We ran ωB97M-V//r²SCAN+rVV10 on the reaction [C6H4N3]* + Ru(EtCp)2 → EtCp* + [C6H4N3]Ru(EtCp) (Ru(EtCp)2 = bis(ethylcyclopentadienyl)ruthenium) at a full inhibitor layer of benzotriazole (bound by benzotriazole + OH* → C6H4N3* + H2O; 2.1 per nm²), less one molecule per cell, on a-SiO2 (4.1 OH/nm²) (1.45 nm² cell) (remark: not checked against measurements; from a constrained structure, not a true saddle; one patch of a glass that a learned potential made; the reference layer relaxed to a lower form; the slab has a lower form) and found that its transition-state energy relative to the separated reactants is 1.73 eV and its energy barrier with respect to the adsorbed state is 2.74 eV.